{"compound": "gaseous InCl(OMe)", "system": "name: chloro(methoxo)indium", "method": "r2SCAN-D4//ωB97X-D3(BJ)", "remark": "not checked against measurements", "first vertical ionization energy [eV]": 8.63, "adiabatic ionisation energy [eV]": 7.89, "EA_vert [eV]": 2.20, "adiabatic electron affinity (EA_a) [eV]": 2.83, "anion vertical detachment energy [eV]": 3.17}
{"compound": "gaseous Sb(CF3)", "system": "name: (trifluoromethyl)antimony", "method": "PBE0-D3(BJ)//ωB97X-D3(BJ)", "remark": "not checked against measurements", "first vertical ionization energy [eV]": 9.08, "adiabatic ionisation energy [eV]": 9.06, "EA_vert [eV]": 1.70, "adiabatic electron affinity (EA_a) [eV]": 1.78, "anion vertical detachment energy [eV]": 1.86}
{"compound": "gaseous Sn(OH)(acac)", "system": "name: (acetylacetonato)(hydroxo)tin", "method": "ωB97M-V//ωB97X-D3(BJ)", "remark": "not checked against measurements", "first vertical ionization energy [eV]": 8.97, "adiabatic ionisation energy [eV]": 8.11, "EA_vert [eV]": 0.11, "adiabatic electron affinity (EA_a) [eV]": 0.54, "anion vertical detachment energy [eV]": 0.94}
{"compound": "gaseous GeCl3Br", "system": "name: bromotrichlorogermane", "method": "PBE0-D3(BJ)//ωB97X-D3(BJ)", "first vertical ionization energy [eV]": 11.05}
{"compound": "gaseous CoCl2(PMe3)", "system": "name: dichloro(trimethylphosphine)cobalt", "method": "ωB97M-V//ωB97X-D3(BJ)", "remark": "not checked against measurements; spin-contaminated", "first vertical ionization energy [eV]": 8.76}
{"compound": "gaseous InMe2(AsH3)", "system": "name: (arsine)dimethylindium", "method": "B2GP-PLYP-D3(BJ)//ωB97X-D3(BJ)", "remark": "not checked against measurements", "first vertical ionization energy [eV]": 6.15, "adiabatic ionisation energy [eV]": 5.24, "EA_vert [eV]": 0.63, "adiabatic electron affinity (EA_a) [eV]": 1.18, "anion vertical detachment energy [eV]": 1.60}
{"compound": "gaseous RuCp(SiH3)(CO)2", "system": "name: dicarbonyl(cyclopentadienyl)(silyl)ruthenium", "method": "B2GP-PLYP-D3(BJ)//ωB97X-D3(BJ)", "remark": "not checked against measurements", "first vertical ionization energy [eV]": 8.50, "adiabatic ionisation energy [eV]": 8.00, "adiabatic electron affinity (EA_a) [eV]": 0.44, "anion vertical detachment energy [eV]": 1.43}
{"compound": "gaseous TaCl3I", "system": "name: trichloroiodotantalum", "method": "r2SCAN-D4//ωB97X-D3(BJ)", "remark": "not checked against measurements", "first vertical ionization energy [eV]": 7.15, "adiabatic ionisation energy [eV]": 6.87, "adiabatic electron affinity (EA_a) [eV]": 1.91}
{"compound": "gaseous OsO2", "system": "name: osmium dioxide", "method": "B2GP-PLYP-D3(BJ)//ωB97X-D3(BJ)", "first vertical ionization energy [eV]": 10.05}
{"compound": "gaseous Cu(acac)(SMe2)", "system": "name: (acetylacetonato)(dimethyl sulfide)copper", "method": "ωB97M-V//ωB97X-D3(BJ)", "remark": "not checked against measurements; the double hybrid and the other functionals disagree", "first vertical ionization energy [eV]": 7.27, "adiabatic ionisation energy [eV]": 6.71}
{"compound": "gaseous B(CH2SiMe3)Cl2", "system": "name: dichloro(trimethylsilylmethyl)borane", "method": "PBE0-D3(BJ)//ωB97X-D3(BJ)", "first vertical ionization energy [eV]": 10.08, "adiabatic ionisation energy [eV]": 9.37}
{"compound": "gaseous In(NEtMe)3", "system": "name: tris(ethylmethylamido)indium", "method": "PBE0-D3(BJ)//ωB97X-D3(BJ)", "remark": "not checked against measurements", "first vertical ionization energy [eV]": 6.88, "adiabatic ionisation energy [eV]": 6.59, "adiabatic electron affinity (EA_a) [eV]": 0.88, "anion vertical detachment energy [eV]": 1.60}
{"compound": "gaseous AlCl(OiPr)", "system": "name: chloro(isopropoxo)aluminium", "method": "PBE0-D3(BJ)//ωB97X-D3(BJ)", "remark": "not checked against measurements", "first vertical ionization energy [eV]": 8.46, "adiabatic ionization energy (rearranged cation) [eV]": 7.10, "EA_vert [eV]": 1.30, "adiabatic electron affinity (EA_a) [eV]": 1.87, "anion vertical detachment energy [eV]": 2.38}
{"compound": "gaseous GaMe(SiMe3)", "system": "name: methyl(trimethylsilyl)gallium", "method": "r2SCAN-D4//ωB97X-D3(BJ)", "remark": "not checked against measurements", "first vertical ionization energy [eV]": 6.45, "adiabatic ionisation energy [eV]": 5.54, "EA_vert [eV]": 0.44, "adiabatic electron affinity (EA_a) [eV]": 0.98, "anion vertical detachment energy [eV]": 1.38}
{"compound": "gaseous Ca(allyl)2", "system": "name: bis(allyl)calcium", "method": "B2GP-PLYP-D3(BJ)//ωB97X-D3(BJ)", "remark": "not checked against measurements", "first vertical ionization energy [eV]": 7.30, "adiabatic ionisation energy [eV]": 6.78, "adiabatic electron affinity (EA_a) [eV]": 0.31, "anion vertical detachment energy [eV]": 0.60}
{"compound": "gaseous C6H6", "system": "name: benzene", "method": "ωB97M-V//ωB97X-D3(BJ)", "first vertical ionization energy [eV]": 9.31, "adiabatic ionisation energy [eV]": 9.08}
{"compound": "gaseous 4-MeOC6H4NH2", "system": "name: 4-methoxyaniline", "method": "ωB97M-V//ωB97X-D3(BJ)", "first vertical ionization energy [eV]": 7.38, "adiabatic ionisation energy [eV]": 6.94}
{"compound": "gaseous BBr2", "system": "name: boron dibromide", "method": "PBE0-D3(BJ)//ωB97X-D3(BJ)", "remark": "not checked against measurements", "first vertical ionization energy [eV]": 8.51, "EA_vert [eV]": 0.73, "adiabatic electron affinity (EA_a) [eV]": 1.45, "anion vertical detachment energy [eV]": 2.35}
{"compound": "gaseous AlCl2(hfac)", "system": "name: dichloro(hexafluoroacetylacetonato)aluminium", "method": "ωB97M-V//ωB97X-D3(BJ)", "remark": "not checked against measurements", "first vertical ionization energy [eV]": 10.94, "adiabatic ionisation energy [eV]": 10.40, "EA_vert [eV]": 2.30, "adiabatic electron affinity (EA_a) [eV]": 2.90, "anion vertical detachment energy [eV]": 3.40}
{"compound": "gaseous AlMe2(OH)", "system": "name: hydroxodimethylaluminium", "method": "ωB97M-V//ωB97X-D3(BJ)", "remark": "not checked against measurements", "first vertical ionization energy [eV]": 9.96, "adiabatic ionisation energy [eV]": 9.18}
{"compound": "gaseous MeNH2", "system": "name: methylamine", "method": "CCSD(T)//ωB97X-D3(BJ)", "first vertical ionization energy [eV]": 9.74, "adiabatic ionisation energy [eV]": 9.01}
{"compound": "gaseous Ir(allyl)2", "system": "name: bis(allyl)iridium", "method": "ωB97M-V//ωB97X-D3(BJ)", "remark": "not checked against measurements; spin-contaminated", "first vertical ionization energy [eV]": 7.44}
{"compound": "gaseous SnH2(CO)", "system": "name: carbonyldihydridotin", "method": "B2GP-PLYP-D3(BJ)//ωB97X-D3(BJ)", "remark": "not checked against measurements", "first vertical ionization energy [eV]": 8.59, "adiabatic ionisation energy [eV]": 8.14, "adiabatic electron affinity (EA_a) [eV]": 0.69, "anion vertical detachment energy [eV]": 1.17}
{"compound": "gaseous LaOBr", "system": "name: bromooxolanthanum", "method": "PBE0-D3(BJ)//ωB97X-D3(BJ)", "remark": "not checked against measurements", "first vertical ionization energy [eV]": 8.85, "adiabatic ionisation energy [eV]": 8.85, "EA_vert [eV]": 1.04, "adiabatic electron affinity (EA_a) [eV]": 1.06, "anion vertical detachment energy [eV]": 1.15}
{"compound": "gaseous Si(NCO)", "system": "name: (isocyanato)silicon", "method": "ωB97M-V//ωB97X-D3(BJ)", "remark": "not checked against measurements", "first vertical ionization energy [eV]": 6.91, "adiabatic ionisation energy [eV]": 6.72, "EA_vert [eV]": 0.99, "adiabatic electron affinity (EA_a) [eV]": 1.15, "anion vertical detachment energy [eV]": 1.30}
{"compound": "gaseous Al(vinyl)3", "system": "name: trivinylaluminium", "method": "PBE0-D3(BJ)//ωB97X-D3(BJ)", "remark": "not checked against measurements", "first vertical ionization energy [eV]": 9.43, "adiabatic ionisation energy [eV]": 8.67, "adiabatic electron affinity (EA_a) [eV]": 0.38, "anion vertical detachment energy [eV]": 0.97}
{"compound": "gaseous Hf(EtCp)(NMe2)", "system": "name: (dimethylamido)(ethylcyclopentadienyl)hafnium", "method": "PBE0-D3(BJ)//ωB97X-D3(BJ)", "remark": "not checked against measurements", "first vertical ionization energy [eV]": 5.88, "adiabatic ionization energy (rearranged cation) [eV]": 5.00, "EA_vert [eV]": 0.26, "adiabatic electron affinity (EA_a) [eV]": 0.31, "anion vertical detachment energy [eV]": 0.33}
{"compound": "gaseous Sn(NHMe)(NEtMe)", "system": "name: (ethylmethylamido)(methylamido)tin", "method": "B2GP-PLYP-D3(BJ)//ωB97X-D3(BJ)", "remark": "not checked against measurements", "first vertical ionization energy [eV]": 7.62, "adiabatic ionisation energy [eV]": 7.15, "adiabatic electron affinity (EA_a) [eV]": 0.21, "anion vertical detachment energy [eV]": 0.60}
{"compound": "gaseous WOBr", "system": "name: bromooxotungsten", "method": "PBE0-D3(BJ)//ωB97X-D3(BJ)", "remark": "not checked against measurements", "first vertical ionization energy [eV]": 9.00, "adiabatic ionisation energy [eV]": 8.40, "EA_vert [eV]": 1.62}
{"compound": "gaseous Ge(OH)(dmamp)", "system": "name: (1-dimethylamino-2-methyl-2-propoxo)(hydroxo)germanium", "method": "ωB97M-V//ωB97X-D3(BJ)", "remark": "not checked against measurements", "first vertical ionization energy [eV]": 8.26, "adiabatic ionisation energy [eV]": 7.58}
{"compound": "gaseous Rh(OMe)2", "system": "name: dimethoxorhodium", "method": "r2SCAN-D4//ωB97X-D3(BJ)", "remark": "not checked against measurements", "first vertical ionization energy [eV]": 8.24, "adiabatic ionization energy (rearranged cation) [eV]": 7.11, "EA_vert [eV]": 0.71, "adiabatic electron affinity (rearranged anion) [eV]": 1.53, "vertical detachment energy of the rearranged anion [eV]": 2.00}
{"compound": "gaseous Ir(SiH3)(CO)4", "system": "name: tetracarbonyl(silyl)iridium", "method": "PBE0-D3(BJ)//ωB97X-D3(BJ)", "remark": "not checked against measurements", "first vertical ionization energy [eV]": 9.10, "adiabatic ionisation energy [eV]": 7.84, "adiabatic electron affinity (EA_a) [eV]": 1.06, "anion vertical detachment energy [eV]": 2.21}